Calculated properties

With r2SCAN, we obtain for the NaSrCu2ScZrSe6(10-1) surface [P21, No. 4] (against: TiO2) (remark: about 1.8 eV less on a face of like energy) a semilocal IP of 4.39 eV and an EA (semi-local DFT) of 3.69 eV. Calculations on Ti3Fe4Si [Im-3m, No. 229] with r2SCAN yield a weighted surface energy of the Wulff shape of 2.95 J/m², an equilibrium morphology flatness of 1, an elongation of the Wulff shape of 1, a sphericity of the Wulff shape of 0.95 and an E_f of a 5 nm nanoparticle of -0.049 eV atom⁻¹. Calculations on H_{i} in Mg5Sn2Se3I8 [P-3m1, No. 164] with the study of a defect (r2SCAN+rVV10, against HSE06's band edges) yield a ΔH_f of the defect at E_F = E_VBM + E_g/2 in its most favorable growth limit of 1.56 eV. Calculations on MoSiN3H [R3m] with r2SCAN+D4 yield a heat of formation of -0.9 eV atom⁻¹. Calculations on actinium oxide [Ia-3, No. 206] with HSE06 yield a calculated minimum direct energy gap of 4.12 eV and a crystallographic density D_x of 8.16 g/cc. As measured, Ac2O3 (hexagonal La2O3 type, P-3m1) has a density of 9.19 g/cm³ (X-ray diffraction). Calculations on Sr2La5Th5O18I3 [Cmcm, No. 63] with r2SCAN yield a V/N of 21 Å^3/atom. With PBEsol, we obtain for the HfZr2Ge(100) surface [P42/n, No. 86] an E_vac − E_F of 3.6 eV. Calculations on Ti33N40 [P-1, No. 2] with r2SCAN yield a bulk modulus K of 253 GPa.